Calculated properties

Task: estimate the DFT (r2SCAN) result for Zr₄Mn (I4/m, no. 87).
Answer: electronic density of states near the Fermi level (within about 0.4 eV) 1.020 states/eV per atom

Experiment gives MgWO4 (P2/c) a formation enthalpy of -1516 kJ/mol (298 K).
Task: estimate the r2SCAN+rVV10 result for wolframite-type MgWO4 (P2/c).
Answer: formation energy -2.70 eV/atom

Task: estimate the revTPSS result for ZrScAl (P3m1, no. 156) (2/2 superlattice) (remark: doubtful: it includes the strain energy of another functional's geometry).
Answer: formation energy -0.34 eV/atom

Task: estimate the DFT-PBEsol result for Bi₂TaNbO₈ (P2, no. 3) (1/1 superlattice).
Answer: hole effective mass (harmonic mean over directions) 0.881 m_e

Q: What does BLYP give for CuAgAl₂O₄ (R3̄m, no. 166) (2/2 superlattice) (remark: doubtful: it includes the strain energy of another functional's geometry)?
A: The formation energy is -2.21 eV/atom.

Q: What does DFT (r2SCAN) give for Ta2Si3 (C2/m)?
A: The electronic density of states near the Fermi level (within about 0.4 eV) is 0.274 states/eV per atom.

Q: What does DFT-PBEsol give for TaMnNi₂ (I4/mmm, no. 139)?
A: The volume is 12.2 Å³/atom.

Q: What does HISS give for Heusler FeCo₂Ge?
A: The electronic density of states near the Fermi level (within about 0.4 eV) is 0.150 states/eV per atom, the spin polarisation in the vicinity of the Fermi level is 43.99 % and the largest atomic spin magnetic moment is 3.360 μB.

Task: estimate the OFR2 result for Ag₂SnP₂ (P3̄m1, no. 164).
Answer: electronic density of states near the Fermi level (within about 0.4 eV) 0.395 states/eV per atom

Q: What does PET-OMAD-S (machine-learned potential) give for Au2AgIn (Pmmn)?
A: The formation energy is -0.14 eV/atom.

Task: estimate the hybrid DFT (HSE06) result for SnZnSSe (P3m1, no. 156) (remark: doubtful: it includes the strain energy of another functional's geometry).
Answer: formation energy -0.52 eV/atom

As measured, Ni3Ge (Pm-3m) has a formation enthalpy of -117 kJ/mol.
Task: estimate the DFT-PBEsol result for L12 Ni₃Ge.
Answer: formation energy -0.34 eV/atom

Q: What does PET-MAD-S 1.6 (machine-learned potential) give for Ba₂AlGaSn₂H₂ (P3m1, no. 156) (1/1 superlattice)?
A: The second-order elastic constant C44 is 32.76 GPa, the polycrystalline Poisson's ratio ν (Hill average) is 0.212, the longitudinal sound velocity vl (polycrystalline) is 3.961 km/s, the polycrystalline shear wave velocity is 2.393 km/s and the Debye temperature (elastic) is 272.2 K.

Q: What does hybrid DFT (HSE06) give for platinum digermanide (Pnnm, no. 58)?
A: The electronic density of states near the Fermi level (within about 0.4 eV) is 0.281 states/eV per atom.

Q: What does DFT (LDA) give for chromium mononitride (Pnma, no. 62)?
A: The electronic density of states near the Fermi level (within about 0.4 eV) is 0.671 states/eV per atom.

When Co2MnGa (Fm-3m) is measured, the ordered moment is 3 μB (L21, for Mn).
Task: estimate the DFT-PBEsol result for Heusler Co₂MnGa.
Answer: electronic density of states near the Fermi level (within about 0.4 eV) 0.708 states/eV per atom, spin polarisation in the vicinity of the Fermi level 59.29 % and largest atomic spin magnetic moment 2.658 μB